{"formula": "W", "sg": "Im-3m", "case": "dissolved Co", "xc": "optB86b-vdW on r2SCAN geometries", "remark": "the same calculation in r2SCAN missed its lab check on differences between solutes", "Q_vac (equilibrium, from the most stable site) [eV]": 4.70}
{"formula": "Re", "sg": "P63/mmc", "case": "dissolved Ru", "xc": "RPBE on r2SCAN geometries", "remark": "the same calculation in r2SCAN missed its lab check on differences between solutes", "Q_vac (equilibrium, from the most stable site) [eV]": 4.89}
{"formula": "Ir", "sg": "Fm-3m", "case": "dissolved Cu", "xc": "RPBE on r2SCAN geometries", "remark": "the same calculation in r2SCAN missed its lab check on differences between solutes", "Q_vac (equilibrium, from the most stable site) [eV]": 3.70}